monoclinic GaGdO<sub>3</sub> in C2/m, No. 12, (001) surface plane, slab thickness = 5.8 Å
functional: GGA-PBEsol
largest local spin magnetic moment μ<sub>spin</sub>: 6.676 μB

trigonal In<sub>2</sub>PSb in P3m1, No. 156, Zn<sub>In</sub> center (next to 1 P and 3 Sb), 1 of 18 replaced
functional: GGA-PBEsol
density of states within about 0.4 eV of the Fermi energy: 0.107 states/eV per atom

monoclinic MnMgSeTe in Pm, No. 6, Cu<sub>Mn</sub> center, 1 of 8 replaced
functional: GGA-PBEsol
remark: doubtful: the moment doesn't fit the electron count, so bands are partly filled on this k-mesh
total spin moment per cell: 4.443 μB
largest local spin magnetic moment μ<sub>spin</sub>: 4.139 μB

γ-CuTi in P4/nmm, No. 129, (001) surface plane, slab thickness = 17.8 Å
functional: GGA-PBEsol
remark: doubtful: it includes the strain energy of another functional's geometry
surface energy: 2.73 J/m^2

ZrTiSi2 in P21/m
functional: PET-MAD-S 1.6 (machine-learned potential)
volume per atom: 16.3 A^3/atom

hexagonal Al<sub>3</sub>Mg<sub>2</sub>La in P6/mmm, No. 191, Zn<sub>Mg</sub> center, 1 of 12 replaced
functional: GGA-PBEsol
density of states within about 0.4 eV of the Fermi energy: 0.481 states/eV per atom

orthorhombic NbTiP<sub>2</sub> in Imm2, No. 44, (100) surface plane, slab thickness = 6.6 Å
functional: MACE-MPA-0 (machine-learned potential)
surface energy: 2.32 J/m^2

FeB-type PtY
functional: GGA-PBE
density of states within about 0.2 eV of the Fermi energy: 0.583 states/eV per atom

cubic Al<sub>2</sub>Pd in Fm-3m, No. 225, (111) surface plane, slab thickness = 10.3 Å
functional: PET-OMAD-S (machine-learned potential)
surface energy: 1.15 J/m^2

trigonal Hf<sub>2</sub>CrCN<sub>2</sub> in P3m1, No. 156, (11-20) surface plane, slab thickness = 4.8 Å
functional: GGA-PBEsol
magnetic moment: 0.22 μB per atom

cubic YO in Fm-3m, No. 225, (001) surface plane, slab thickness = 12.1 Å
functional: GGA-PBE
density of states within about 0.2 eV of the Fermi energy: 0.442 states/eV per atom

monoclinic Al<sub>5</sub>GaAs<sub>5</sub>P in Pm, No. 6
functional: GGA-PBEsol
remark: doubtful: it includes the strain energy of another functional's geometry
enthalpy of formation: -0.41 eV atom⁻¹

monoclinic NiFe<sub>2</sub> in C2/m, No. 12, (100) surface plane, slab thickness = 18.4 Å
functional: r²SCAN
remark: doubtful: it includes the strain energy of another functional's geometry
surface energy: 2.16 J/m^2

monoclinic Al<sub>2</sub>Ga<sub>2</sub>P<sub>3</sub>As in Cm, No. 8, (010) surface plane, slab thickness = 3.9 Å
functional: r2SCAN+rVV10
EA: 3.67 eV

rhombohedral Sb<sub>2</sub>STe<sub>2</sub> in R3m, No. 160, Se<sub>S</sub> center, 1 of 7 replaced
functional: HSE06@PBE
calculated max. energy gap near E<sub>F</sub>: 0.876 eV
calculated HOMO-LUMO gap: 0.876 eV

wurtzite CdS in P63mc, under -0.8% of biaxial strain in the (0001) plane
functional: HSE
calculated max. energy gap near E<sub>F</sub>: 2.143 eV
calculated HOMO-LUMO gap: 2.143 eV
measured: unstrained CdS (greenockite, P63mc): band gap = 2.4 eV

MgScAlO4 in R3m, Pb substituting for Al, 1 in 4
functional: GGA-PBE
remark: doubtful
total spin moment per cell: 0.124 μB
largest local spin magnetic moment μ<sub>spin</sub>: 0.019 μB

monoclinic Pt<sub>3</sub>CrSe<sub>8</sub> in P2/m, No. 10
functional: rev-vdW-DF2
a-axis length: 5.109 angstrom
b: 3.740 angstrom
lattice parameter c: 12.90 angstrom
density ρ: 8.548 g/cm³
average distance from each atom to its closest neighbor: 2.522 angstrom
β (conventional cell): 90.11 deg

LaPdGa6 in P4/mmm, neutral La vacancy, 32-atom cell, from the pure elements
functional: GGA-PBE
formation energy E<sub>f</sub>: 3.37 eV

NiH in Fm-3m, (001) surface, 9.3 Å film
functional: GGA-PBE
slab thickness d between the centres of the outermost atoms: 7.769 angstrom
shortest interatomic contact: 1.776 angstrom

trigonal Pt<sub>4</sub>TeS<sub>3</sub>Se<sub>4</sub> in P3, No. 143, neutral Pt<sub>Se</sub> center (site 2 of 2), supercell size: 36 atoms, reference: pure elements
functional: SCAN
remark: doubtful: it includes the strain energy of another functional's geometry
formation energy E<sub>f</sub>: 0.81 eV

monoclinic GeSi<sub>3</sub>O<sub>8</sub> in C2, No. 5, neutral v<sub>Si</sub> center (site 2 of 2), supercell of 24 atoms
functional: GGA-PBEsol
average outward relaxation of the first-neighbor shell around the defect: -0.219 angstrom
largest host-atom relaxation distance: 0.521 angstrom

chalcopyrite MgSiN<sub>2</sub>, (110) surface plane, slab thickness = 8.2 Å
functional: PET-MAD-S 1.6 (machine-learned potential)
surface energy: 2.20 J/m^2

monoclinic SiGe<sub>3</sub>O<sub>8</sub> in C2, No. 5
functional: revPBE+D3(BJ)
remark: doubtful: it includes the strain energy of another functional's geometry
mixing energy relative to SiO<sub>2</sub> and GeO<sub>2</sub> in the P41212 structure: 5.640 meV atom⁻¹

trigonal Te in P3<sub>2</sub>21, No. 154, Bi<sub>Te</sub> center, 1 of 27 replaced
functional: PBE+D3
remark: doubtful: it includes the strain energy of another functional's geometry
substitution energy E<sub>sub</sub>: -0.21 eV

rhombohedral IrRu<sub>5</sub> in R32, No. 155, Pt<sub>Ir</sub> center, 1 of 4 replaced
functional: DFT-LDA
density of states within about 0.4 eV of the Fermi energy: 0.852 states/eV per atom

orthorhombic SnSiO<sub>4</sub> in Cmmm, No. 65, Sb<sub>Sn</sub> center, 1 of 4 replaced
functional: r²SCAN
a-axis length: 6.304 angstrom
b: 6.459 angstrom
lattice parameter c: 2.963 angstrom
average distance from the dopant site to its 6 nearest neighbors: 2.076 angstrom
relative change in mean atomic volume: 1.731 %

trigonal ScGe<sub>2</sub>SbTe<sub>5</sub> in P3m1, No. 156, neutral Sb<sub>Ge</sub> center (site 1 of 2), supercell of 36 atoms
functional: DFT-LDA
calculated HOMO-LUMO gap: 0.000 eV

orthorhombic AlGa<sub>3</sub>Ti<sub>4</sub> in Pmmm, No. 47
functional: GGA-PBE
density of states within about 0.4 eV of the Fermi energy: 0.739 states/eV per atom

MoNbS<sub>4</sub>, sheet, biaxial strain ε<sub>∥</sub> = -1%
functional: rSCAN
workfunction: 6.21 eV

millerite-type NiSe
functional: GGA-PBEsol
density of states within about 0.2 eV of the Fermi energy: 0.519 states/eV per atom

SnPtS4 in C2/m
functional: PBE+D3(BJ)
remark: doubtful
hole effective mass m<sub>h</sub>* harmonically averaged over directions: 0.598 m_0